Simulation summary

compound; system; functional; remark; result
amorphous In-Ga-Zn oxide (In:Ga:Zn = 1:3:6); "O atom (bonded to 3 Zn; 2.97 Å from the defect) at an O vacancy holding one H (charge -1; as H on metal; the missing O was bonded to 2 Ga and 2 Zn; nearest metals Ga at 1.3 Å, Zn at 1.8 Å, Zn at 2.0 Å, Zn at 3.1 Å and Ga at 3.6 Å)"; HSE06 on r2SCAN geometries; "such values missed their lab check; a learned potential made the glass; metals trap two of the electrons, and in HSE06 such forms are almost never as stable as charge +1; includes a lasting rearrangement of the glass"; ¹⁷O quadrupolar coupling constant C_Q 4.40 MHz
low-density a-InGaZnO₄ (ρ = 4.75 g/cm³); "O atom (bonded to 1 In, 1 Ga and 1 Zn; to 1 In, 2 Ga and 1 Zn without the defect; 2.42 Å from the defect) at an O vacancy (charge +2; the missing O was bonded to 2 In and 1 Zn; nearest metals Zn at 2.4 Å, Zn at 2.8 Å, In at 2.9 Å, Ga at 3.9 Å and Zn at 4.0 Å)"; r²SCAN; "such values missed their lab check; a learned potential made the glass; includes a lasting rearrangement of the glass; the sign means little, as η is near 1"; "¹⁷O quadrupolar coupling constant C_Q 5.47 MHz; electric field gradient asymmetry parameter 0.98"
non-crystalline In-Ga oxide of metal composition In:Ga = 1:5; "O atom (bonded to 3 Ga; 2.88 Å from the defect) at an O vacancy holding one H (charge +1; as H on metal; the missing O was bonded to 1 In and 2 Ga; nearest metals Ga at 1.8 Å, In at 2.2 Å, Ga at 2.3 Å, Ga at 3.4 Å and Ga at 3.7 Å)"; r²SCAN; "such values missed their lab check; a learned potential made the glass"; "¹⁷O quadrupolar coupling constant C_Q 5.00 MHz; electric field gradient asymmetry parameter 0.54"
amorphous In-Ga-Zn-O (In:Ga:Zn = 1:3:2); "O atom (bonded to 1 In, 1 Ga and 2 Zn; 3.71 Å from the defect) at an O vacancy holding one H (charge +1; as H on metal; the missing O was bonded to 1 In, 1 Ga and 2 Zn; nearest metals Ga at 1.8 Å, Zn at 1.9 Å, In at 2.4 Å, Zn at 2.6 Å and Ga at 3.6 Å)"; LAK on r2SCAN geometries; "such values missed their lab check; a learned potential made the glass"; ¹⁷O quadrupolar coupling constant C_Q -2.61 MHz
amorphous In-Ga-Zn-O (In:Ga:Zn = 1:1:2); "O atom (bonded to 1 In, 1 Ga and 1 Zn; 3.19 Å from the defect) at an O vacancy holding one H (charge -1; as H on metal; the missing O was bonded to 1 In and 2 Zn; nearest metals Zn at 1.6 Å, Zn at 1.9 Å, In at 2.0 Å, Zn at 3.0 Å and Zn at 3.1 Å)"; r²SCAN; "such values missed their lab check; a learned potential made the glass; it may ionize in a larger cell; metals trap two of the electrons, and in HSE06 such forms are almost never as stable as charge +1"; "¹⁷O quadrupolar coupling constant C_Q 4.34 MHz; electric field gradient asymmetry parameter 0.87"
amorphous In-Ga-Zn-O (In:Ga:Zn = 3:1:2); "O atom (bonded to 2 In and 2 Zn; 2.59 Å from the defect) at interstitial H (charge -1; as a hydroxyl; nearest metals Zn at 2.3 Å, Zn at 2.5 Å, In at 2.8 Å, In at 2.8 Å and Zn at 2.9 Å)"; LAK on r2SCAN geometries; "such values missed their lab check; a learned potential made the glass; it may ionize in a larger cell; metals trap two of the electrons, and in HSE06 such forms are almost never as stable as charge +1"; ¹⁷O quadrupolar coupling constant C_Q 3.57 MHz
non-crystalline In-Ga oxide of metal composition In:Ga = 1:2; "O atom (bonded to 2 In and 2 Ga; 3.99 Å from the defect) at interstitial H (charge +1; as a hydroxyl; nearest metals Ga at 2.5 Å, In at 2.6 Å, In at 2.6 Å, In at 2.9 Å and In at 2.9 Å)"; r²SCAN; "such values missed their lab check; a learned potential made the glass; includes a lasting rearrangement of the glass"; "¹⁷O quadrupolar coupling constant C_Q 2.84 MHz; electric field gradient asymmetry parameter 0.24"
amorphous In-Ga-Zn-O (In:Ga:Zn = 5:1:3); "O atom (bonded to 2 In and 1 Zn; to 2 In and 2 Zn without the defect; 2.80 Å from the defect) at an O vacancy holding one H (charge +1; as H on metal; the missing O was bonded to 3 In and 1 Zn; nearest metals Zn at 1.8 Å, In at 2.2 Å, In at 2.3 Å, In at 2.5 Å and In at 3.6 Å)"; HSE06 on r2SCAN geometries; "such values missed their lab check; a learned potential made the glass"; ¹⁷O quadrupolar coupling constant C_Q 5.24 MHz
amorphous In-Ga-Zn-O (In:Ga:Zn = 3:2:1); "O atom (bonded to 2 In and 1 Ga; 3.56 Å from the defect) at interstitial H (charge +1; as a hydroxyl; nearest metals In at 2.6 Å, Ga at 2.6 Å, In at 2.8 Å, In at 3.1 Å and In at 3.1 Å)"; LAK on r2SCAN geometries; "such values missed their lab check; a learned potential made the glass; includes a lasting rearrangement of the glass"; ¹⁷O quadrupolar coupling constant C_Q 4.90 MHz
amorphous Ga2O3; "O atom (bonded to 3 Ga; 2.89 Å from the defect) at an O vacancy (charge 0; the missing O was bonded to 3 Ga; nearest metals Ga at 1.4 Å, Ga at 1.5 Å, Ga at 2.3 Å, Ga at 3.2 Å and Ga at 3.6 Å)"; LAK on r2SCAN geometries; "such values missed their lab check; a learned potential made the glass"; ¹⁷O quadrupolar coupling constant C_Q 3.61 MHz
amorphous In-Ga-Zn oxide (In:Ga:Zn = 2:1:1); "O atom (of a hydroxyl; neighbours In at 2.15 Å (which has 5 O), In at 2.25 Å (5 O), In at 2.35 Å (4 O); H at 0.981 Å; 0.98 Å from the defect) at interstitial H (charge -1; as a hydroxyl; nearest metals In at 2.5 Å, In at 2.7 Å, Zn at 2.7 Å, In at 2.8 Å and Ga at 3.0 Å)"; HSE06 on r2SCAN geometries; "such values missed their lab check; a learned potential made the glass; metals trap two of the electrons, and in HSE06 such forms are almost never as stable as charge +1; includes a lasting rearrangement of the glass"; "¹⁷O quadrupolar coupling constant C_Q -5.59 MHz; electric field gradient asymmetry parameter 0.52"
amorphous In-Ga-Zn-O (In:Ga:Zn = 2:1:3); O atom (bonded to 1 Ga and 2 Zn at 1.83 to 1.95 Å), pristine, quenched model 1; r²SCAN; "such values missed their lab check; a learned potential made the glass"; "¹⁷O quadrupolar coupling constant C_Q 3.70 MHz; electric field gradient asymmetry parameter 0.84"
amorphous In-Ga-Zn-O (In:Ga:Zn = 3:1:1); "O atom (bonded to 4 In; 3.18 Å from the defect) at an O vacancy (charge 0; the missing O was bonded to 3 In; nearest metals In at 1.7 Å, In at 1.8 Å, In at 2.2 Å, In at 3.2 Å and Ga at 3.6 Å)"; HSE06 on r2SCAN geometries; "such values missed their lab check; a learned potential made the glass"; ¹⁷O quadrupolar coupling constant C_Q 1.79 MHz
non-crystalline In-Ga oxide of metal composition In:Ga = 1:1; "O atom (bonded to 4 In; 3.61 Å from the defect) at interstitial H (charge +1; as a hydroxyl; nearest metals In at 2.6 Å, In at 2.7 Å, In at 2.7 Å, In at 3.0 Å and Ga at 3.0 Å)"; HSE06 on r2SCAN geometries; "such values missed their lab check; a learned potential made the glass; includes a lasting rearrangement of the glass"; ¹⁷O quadrupolar coupling constant C_Q 2.76 MHz
amorphous In-Ga-Zn-O (In:Ga:Zn = 2:1:2); "O atom (bonded to 2 In, 1 Ga and 1 Zn; 2.90 Å from the defect) at an O vacancy holding one H (charge +1; as H on metal; the missing O was bonded to 2 In, 1 Ga and 1 Zn; nearest metals Zn at 1.9 Å, In at 2.2 Å, Ga at 2.4 Å, In at 2.6 Å and Zn at 3.1 Å)"; LAK on r2SCAN geometries; "such values missed their lab check; a learned potential made the glass"; ¹⁷O quadrupolar coupling constant C_Q -1.95 MHz
amorphous In-Ga-Zn oxide (In:Ga:Zn = 4:1:1); "O atom (bonded to 2 In and 1 Ga; 3.34 Å from the defect) at interstitial H (charge -1; as H on metal; nearest metals In at 1.8 Å, In at 2.5 Å, In at 2.9 Å, Zn at 3.3 Å and Zn at 3.5 Å)"; HSE06 on r2SCAN geometries; "such values missed their lab check; a learned potential made the glass; usually not the lowest form at this charge; includes a lasting rearrangement of the glass; the sign means little, as η is near 1"; ¹⁷O quadrupolar coupling constant C_Q -2.75 MHz
amorphous In-Zn oxide (In:Zn = 2:1); O atom (bonded to 3 In and 1 Zn at 1.90 to 2.28 Å), defect-free, quenched sample 2; r²SCAN; "such values missed their lab check; a learned potential made the glass"; "¹⁷O quadrupolar coupling constant C_Q -0.90 MHz; electric field gradient asymmetry parameter 0.29"
non-crystalline In-Zn oxide of metal composition In:Zn = 1:1; "O atom (bonded to 3 In; 1.60 Å from the defect) at an O vacancy holding two H (charge +2; as one H on metal and a hydroxyl; the missing O was bonded to 2 In and 1 Zn; nearest metals Zn at 1.9 Å, In at 2.0 Å, In at 2.3 Å, In at 3.2 Å and In at 3.4 Å)"; HSE06 on r2SCAN geometries; "such values missed their lab check; a learned potential made the glass"; ¹⁷O quadrupolar coupling constant C_Q 4.47 MHz
amorphous In-Ga-Zn-O (In:Ga:Zn = 5:1:6); "O atom (bonded to 1 Ga and 2 Zn; 3.28 Å from the defect) at an O vacancy (charge 0; the missing O was bonded to 3 In and 1 Zn; nearest metals In at 1.5 Å, Zn at 1.8 Å, In at 2.3 Å, In at 2.9 Å and Zn at 3.3 Å)"; r²SCAN; "such values missed their lab check; a learned potential made the glass; the sign means little, as η is near 1"; "¹⁷O quadrupolar coupling constant C_Q -4.24 MHz; electric field gradient asymmetry parameter 0.99"
non-crystalline In-Zn oxide of metal composition In:Zn = 1:3; "O atom (bonded to 3 In and 1 Zn; 3.40 Å from the defect) at interstitial H (charge -1; as a hydroxyl; nearest metals Zn at 2.3 Å, Zn at 2.5 Å, Zn at 2.6 Å, In at 2.7 Å and Zn at 3.0 Å)"; LAK on r2SCAN geometries; "such values missed their lab check; a learned potential made the glass; it may ionize in a larger cell; metals trap two of the electrons, and in HSE06 such forms are almost never as stable as charge +1"; ¹⁷O quadrupolar coupling constant C_Q 3.13 MHz
In₂O₃ with an amorphous structure; "O atom (bonded to 4 In; 3.85 Å from the defect) at interstitial H (charge +1; as a hydroxyl; nearest metals In at 2.9 Å, In at 2.9 Å, In at 2.9 Å, In at 3.1 Å and In at 3.1 Å)"; r²SCAN; "such values missed their lab check; a learned potential made the glass"; "¹⁷O quadrupolar coupling constant C_Q 2.11 MHz; electric field gradient asymmetry parameter 0.33"
amorphous In-Ga-Zn-O (In:Ga:Zn = 2:2:1); "O atom (bonded to 1 In and 2 Ga; 3.20 Å from the defect) at interstitial H (charge +1; as a hydroxyl; nearest metals Ga at 2.3 Å, Ga at 2.5 Å, Ga at 2.6 Å, In at 2.7 Å and In at 3.5 Å)"; r²SCAN; "such values missed their lab check; a learned potential made the glass; includes a lasting rearrangement of the glass"; "¹⁷O quadrupolar coupling constant C_Q 5.43 MHz; electric field gradient asymmetry parameter 0.34"